Formula	System	Method	Remark	Initial-state Ga 1s binding-energy shift (relative to its element's mean in the defect-free film) [eV]	Initial-state Ga 1s binding-energy shift (relative to the same atom without the defect) [eV]
amorphous InGaZnO4 (cooled at 270 K/ps)	Ga atom (bonded to 4 O; 2.84 Å from the defect) at interstitial H (charge +1; as a hydroxyl; nearest metals In at 2.4 Å, In at 2.6 Å, Zn at 2.8 Å, Zn at 2.8 Å and Ga at 2.8 Å)	DFT-r2SCAN	not checked against measurements; a learned potential made the glass; without the cell's charged background, about 0.2 eV higher per unit of positive charge; with the core hole its sign may differ	0.00	0.18